At the r²SCAN+rVV10 level, P_S (site 2 of 4) in ordered W0.75Mo0.25S2 (No. 25) (substitution level 1/16) (remark: doubtful: it includes the strain energy of another functional's geometry) shows a substitution energy E_sub of 1.95 eV.

At the DFT-r2SCAN level, vanadium incorporated on the silicon sublattice (site 2 of 2) in kyanite (Al2O5Si) (substitution level 1/4) shows a substitution energy E_sub of 2.20 eV.

According to DFT-PBEsol, As substituting for Si (site 3 of 4) in Ge2Si (P3m1) (1 in 12) has a substitution energy E_sub of 0.54 eV.

According to DFT-PBEsol, P_C in CGeSiSn (No. 160) (substitution level 1/7) (remark: doubtful: it includes the strain energy of another functional's geometry) has a substitution energy E_sub of -1.04 eV.